Calculated properties

[HSE06 hybrid DFT] m-HfO2, pair made of an aluminum-for-hafnium substitution and a tungsten-for-hafnium substitution (Al_Hf–W_Hf), charge 0, spin 1/2, about C1 symmetry, nucleus: W with 7 O at 1.93 to 2.20 Å, part of the defect and with the most spin: Voronoi spin population of the atom = 0.749 electrons, s-projected spin magnetization within the atom's PAW sphere = 0.040 electrons, local p-channel spin population (PAW-sphere projection) = 0.003 electrons, integrated d spin density inside the atomic PAW sphere = 0.730 electrons
[HSE06 hybrid DFT] sinoite (Si2N2O), cobalt-for-silicon substitution (Co_Si), charge -2, spin 3/2, about C1 symmetry, nucleus: Si with 1 O at 1.64 Å and 3 N at 1.64 to 1.74 Å, 2.98 Å from the atom with the most spin: Voronoi spin population of the atom = 0.006 electrons, local p-channel spin population (PAW-sphere projection) = 0.002 electrons, integrated d spin density inside the atomic PAW sphere = 0.002 electrons
[DD-PBE0 on HSE06 geometries] BN (F-43m), C on N's site next to Si on B's site, charge +1, spin 1/2, about C3v symmetry, nucleus: Si with 3 N at 1.69 Å and 1 C at 1.74 Å, part of the defect, 1.74 Å from the atom with the most spin (remark: probably depends on the cell's size): Voronoi spin population of the atom = 0.060 electrons
[r2SCAN on HSE06 geometries] 3C-SiC, cobalt-for-silicon substitution (Co_Si), 3C polytype, charge -1, spin 2, about D2d symmetry, nucleus: Co with 4 C at 1.99 Å, part of the defect and with the most spin: Voronoi spin population of the atom = 2.628 electrons
[DD-PBE0 on HSE06 geometries] α-quartz SiO2 (P3221), Ga on Si's site next to P on Si's site, charge +1, spin 1/2, about C1 symmetry, nucleus: Si with 4 O at 1.60 to 1.64 Å, 3.87 Å from the atom with the most spin (remark: HSE06, which gave the structure, may spread the hole too far): Voronoi spin population of the atom = 0.000 electrons
[PBEsol on HSE06 geometries] rutile SnO2 (P42/mnm), Co on Sn's site, charge 0, spin 1/2, about D2h symmetry, nucleus: Co with 6 O at 1.91 to 1.93 Å, part of the defect and with the most spin: Voronoi spin population of the atom = 0.757 electrons
[PBEsol on HSE06 geometries] monoclinic Ga2O3, pair made of an iron-for-gallium substitution and the hydrogen interstitial (Fe_Ga–H_i), charge 0, spin 2, on the Ga site with 6 O at a mean 2.00 Å, about C1 symmetry, nucleus: Fe with 6 O at 1.99 to 2.30 Å, part of the defect and with the most spin: Voronoi spin population of the atom = 3.644 electrons
[PBEsol on HSE06 geometries] wurtzite ZnO, pair made of a silver-for-zinc substitution and an aluminum-for-zinc substitution (Ag_Zn–Al_Zn), charge +1, spin 1/2, about C1 symmetry, nucleus: Ag with 4 O at 2.10 to 2.40 Å, part of the defect and with the most spin: Voronoi spin population of the atom = 0.311 electrons
[r2SCAN on HSE06 geometries] diamond (C), pair made of a magnesium substitutional and a monovacancy (Mg_C–Vac_C), charge -1, spin 3/2, about C2h symmetry, nucleus: C with 4 C at 1.53 to 1.55 Å, 2.41 Å from the atom with the most spin, mean of 4 alike, the higher in isotropic coupling's size of 2 such (remark: the ground state is unsure): Voronoi spin population of the atom = 0.027 electrons
[r2SCAN on HSE06 geometries] diamond-cubic Ge (#227), copper substitutional (Cu_Ge), at the measured lattice, charge -1, spin 1, about C3v symmetry, nucleus: Ge with 1 Cu at 2.35 Å and 3 Ge at 2.44 to 2.46 Å, 2.35 Å from the atom with the most spin, mean of 3 alike (remark: the ground state is unsure; probably depends on the cell's size; sensitive to the k-mesh): Voronoi spin population of the atom = 0.151 electrons
[HSE06 hybrid DFT] hafnon (HfSiO4), pair made of a boron-for-silicon substitution and a boron-for-silicon substitution (B_Si–B_Si), charge -1, spin 1/2, about C1 symmetry, nucleus: Hf with 8 O at 2.08 to 2.37 Å, 2.32 Å from the atom with the most spin (remark: this charge is never the stable one): Voronoi spin population of the atom = -0.011 electrons, local p-channel spin population (PAW-sphere projection) = -0.001 electrons, integrated d spin density inside the atomic PAW sphere = -0.010 electrons
[HSE06 hybrid DFT] zinc blende InP, pair made of a selenium-for-phosphorus substitution and an indium vacancy defect (Se_P–Vac_In), charge -1, spin 1/2, about Cs symmetry, nucleus: P with 3 In at 2.51 to 2.53 Å, 4.02 Å from the atom with the most spin, mean of 2 alike: Voronoi spin population of the atom = 0.021 electrons, s-projected spin magnetization within the atom's PAW sphere = 0.003 electrons, local p-channel spin population (PAW-sphere projection) = 0.010 electrons
[HSE06 hybrid DFT] c-Si, pair made of a gold substitutional and the chromium interstitial (Au_Si–Cr_i), charge -1, spin 2, about Cs symmetry, nucleus: Cr with 9 Si at 2.48 to 2.80 Å and 1 Au at 2.59 Å, part of the defect and with the most spin (remark: sensitive to the k-mesh): Voronoi spin population of the atom = 3.794 electrons, s-projected spin magnetization within the atom's PAW sphere = 0.043 electrons, local p-channel spin population (PAW-sphere projection) = 0.041 electrons, integrated d spin density inside the atomic PAW sphere = 3.539 electrons
[DD-PBE0 on HSE06 geometries] monoclinic ZrO2, molybdenum-for-zirconium substitution (Mo_Zr), charge +1, spin 1/2, about C1 symmetry, nucleus: Mo with 7 O at 1.88 to 2.31 Å, part of the defect and with the most spin: Voronoi spin population of the atom = 0.815 electrons
[PBEsol on HSE06 geometries] cubic In2O3, pair made of a magnesium-for-indium substitution and a silicon-for-indium substitution (Mg_In–Si_In), charge +1, spin 1/2, on the In site with 6 O at a mean 2.18 Å and the In site with 6 O at a mean 2.19 Å, about C1 symmetry, nucleus: Si with 4 O at 1.66 to 1.70 Å, part of the defect, 2.81 Å from the atom with the most spin (remark: a lower, rearranged state exists): Voronoi spin population of the atom = -0.004 electrons
[r2SCAN on HSE06 geometries] zinc blende GaAs (#216), palladium-for-gallium substitution (Pd_Ga), charge 0, spin 3/2, about Td symmetry, nucleus: Ga with 4 As at 2.45 Å, 6.92 Å from the atom with the most spin, mean of 12 alike (remark: the ground state is unsure): Voronoi spin population of the atom = 0.001 electrons
[DD-PBE0 on HSE06 geometries] zinc blende Si0.5Ge0.5 (#216), mercury-for-silicon substitution (Hg_Si), an ordered alloy, charge +1, spin 3/2, about Td symmetry, nucleus: Ge with 3 Si at 2.38 Å and 1 Hg at 2.59 Å, 2.59 Å from the atom with the most spin, mean of 4 alike (remark: the ground state is unsure; probably depends on the cell's size; sensitive to the k-mesh): Voronoi spin population of the atom = 0.207 electrons
[r2SCAN on HSE06 geometries] ordered Hf0.5Zr0.5O2 (#7), pair made of a scandium-for-hafnium substitution and a scandium-for-hafnium substitution (Sc_Hf–Sc_Hf), polar orthorhombic phase, Hf and Zr in alternate (001) planes, charge -1, spin 1/2, about C1 symmetry, nucleus: Hf with 7 O at 2.03 to 2.28 Å, 4.67 Å from the atom with the most spin (remark: this charge is never the stable one): Voronoi spin population of the atom = 0.001 electrons
[r2SCAN on HSE06 geometries] A-La2O3, cobalt-for-lanthanum substitution (Co_La), charge -1, spin 3/2, about C3v symmetry, nucleus: La with 7 O at 2.33 to 2.81 Å, 3.3 Å from the atom with the most spin, mean of 3 alike: Voronoi spin population of the atom = 0.000 electrons
[DD-PBE0 on HSE06 geometries] corundum (Al2O3), pair made of a lanthanum-for-aluminum substitution and a zinc-for-aluminum substitution (La_Al–Zn_Al), charge 0, spin 1/2, about C1 symmetry, nucleus: Al with 6 O at 1.80 to 1.98 Å, 1.97 Å from the atom with the most spin: Voronoi spin population of the atom = -0.008 electrons
[r2SCAN on HSE06 geometries] tetragonal SrTiO3, vanadium-for-titanium substitution, charge 0, spin 1/2, about C1 symmetry, nucleus: V with 6 O at 1.75 to 2.02 Å, part of the defect and with the most spin (remark: some of the distortion may be the host's own): Voronoi spin population of the atom = 0.880 electrons
[r2SCAN on HSE06 geometries] zinc-blende GaP (F-43m), O on P's site next to Si on Ga's site, charge -1, spin 1/2, about C1 symmetry, nucleus: Ga with 3 P at 2.42 to 2.57 Å and 1 Ga at 2.81 Å, with the most spin (remark: this charge is never the stable one): Voronoi spin population of the atom = 0.173 electrons
[DD-PBE0 on HSE06 geometries] beta-Si3N4 (P63/m), B on Si's site next to Ti on Si's site, charge 0, spin 1/2, about Cs symmetry, nucleus: Si with 4 N at 1.73 to 1.74 Å, 3.36 Å from the atom with the most spin, mean of 2 alike: Voronoi spin population of the atom = 0.000 electrons
[r2SCAN on HSE06 geometries] zircon-type ZrSiO4, pair made of an aluminum-for-silicon substitution and an oxygen vacancy defect (Al_Si–Vac_O), charge 0, spin 1/2, about Cs symmetry, nucleus: O with 1 Al at 1.71 Å and 2 Zr at 2.12 to 2.14 Å, 1.71 Å from the atom with the most spin: Voronoi spin population of the atom = 0.055 electrons